[transition-state theory on HSE06-D3(BJ)//r2SCAN+rVV10] amorphous SiO₂ with 4.1 OH/nm², reaction [C4H12NSi]* + Mo(CO)6 → [C4H12NSi]Mo(CO)5* + CO at a full inhibitor layer of bis(dimethylamino)dimethylsilane (bound by SiMe2(NMe2)2 + H* → SiC4H12N* + C2H7N; 2.1 per nm²), 1.45 nm² slab cell, gas phase at 10 Pa (remark: not checked against measurements; one patch of a glass that a learned potential made; the slab has a lower form; with estimated vibrations): common logarithm of the forward reaction rate coefficient (per second, from the adsorbed state) at 250 °C = -4.0